| crystal | space group | system | functional | remark | specific surface energy [J m⁻²] | experiment |
|---|---|---|---|---|---|---|
| SnGeSb2(110) surface | I-42d | 8.6 Å film | LDA | - | 0.49 | - |
| Ga2SeS(100) surface | Pmn21 | 9.3 Å film | r2SCAN | - | 0.59 | - |
| rock-salt VC(001) surface | Fm-3m | 16.6 Å film | PBE | - | 1.21 | VC (Fm-3m): mean surface energy 1.35 J/m² |
| Pd2Zn(010) surface | Pnma | 8.4 Å film | revPBE | doubtful: it includes the strain energy of another functional's geometry | 1.15 | - |
| GaAl2Sb3 | P3m1 | (11-20) surface, 8.8 Å film | PBE+D3 | doubtful: it includes the strain energy of another functional's geometry | 0.65 | - |
| CuSnO2(100) surface | I4mm | 5.8 Å film | PBEsol | - | 0.59 | - |
| FePd(11-20) surface | R-3m | 5.3 Å film | SevenNet-l3i5 (machine-learned potential) | - | 1.59 | - |
| Li2SnN2(10-11) surface | P-3m1 | 7.5 Å film | MACE-MPA-0 (machine-learned potential) | - | 0.91 | - |
| LaPd2Sb2 | P4/nmm | (100) surface, 6.9 Å film | PET-OMAD-S (machine-learned potential) | - | 0.76 | - |
| MgHgTe2(11-20) surface | R3m | 6.9 Å film | PET-OMAD-S (machine-learned potential) | - | 0.27 | - |
| L10 FePt | P4/mmm | (110) surface, 9.5 Å film | LDA (VWN) | doubtful: it includes the strain energy of another functional's geometry | 2.77 | - |
| K4BePAs | R3m | (11-20) surface, 5.7 Å film | LDA | doubtful: it includes the strain energy of another functional's geometry | 0.33 | - |
| AuLiGa(110) surface | F-43m | 10.6 Å film | PET-MAD-S 1.6 (machine-learned potential) | - | 0.63 | - |
| Pd6GeSi2(10-10) surface | P-62m | 11.3 Å film | optB88-vdW | doubtful: it includes the strain energy of another functional's geometry | 1.61 | - |
| BN(110) surface | F-43m | 6.4 Å film | PBE | - | 2.82 | - |
| Ti2CN(10-10) surface | P-3m1 | 5.2 Å film | r2SCAN | doubtful: it includes the strain energy of another functional's geometry | 2.52 | - |